First-principles data

Task: estimate the TM result for a thin film exposing the (10-11) face of Pt2PdIn4 (about 7 Å thick (on the ordered crystal's own axes), with Ga for the outermost In).
Answer: density of states within about 0.2 eV of the Fermi energy 0.378 states/eV per atom

Task: estimate the hybrid DFT (HSE06) result for WIr3Co2 (C2/m).
Answer: density of states within about 0.2 eV of the Fermi energy 0.455 states/eV per atom, spin polarisation of the electronic states near the Fermi level -1.23 % and largest single-site spin moment (m_max) 2.119 μ_B

Q: What does DFT (r2SCAN) give for the (11-20) surface of LaIrAl2 (R3m) (8.7 Å film)?
A: The density of states within about 0.2 eV of the Fermi energy is 0.510 states/eV per atom.

Q: What does hybrid DFT (HSE06) give for the (11-20) surface of GdGa2 (P6/mmm) (4.2 Å film)?
A: The density of states within about 0.2 eV of the Fermi energy is 0.671 states/eV per atom, the spin polarisation of the electronic states near the Fermi level is 6.66 % and the largest single-site spin moment (m_max) is 7.258 μ_B.

Q: What does hybrid DFT (HSE06) give for ZrCoC(10-10) (#189) (5.1 Å film) (remark: doubtful: the cells may be in different spin or electronic states, so their differences needn't come from the stated change)?
A: The density of states within about 0.2 eV of the Fermi energy is 0.191 states/eV per atom, the spin polarisation of the electronic states near the Fermi level is -0.98 % and the largest single-site spin moment (m_max) is 2.047 μ_B.

Q: What does GAM give for Sn3P4(11-20) (#166) (10.2 Å film)?
A: The density of states within about 0.2 eV of the Fermi energy is 0.252 states/eV per atom.

Task: estimate the DFT (r2SCAN) result for Fe4CoGa2(0001) (#166) (5.8 Å film).
Answer: density of states within about 0.2 eV of the Fermi energy 0.650 states/eV per atom, spin polarisation of the electronic states near the Fermi level -49.71 % and largest single-site spin moment (m_max) 2.868 μ_B

Q: What does hybrid DFT (HSE06) give for Hf2PdSi2(100) (#71) (7.6 Å film)?
A: The density of states within about 0.2 eV of the Fermi energy is 0.606 states/eV per atom.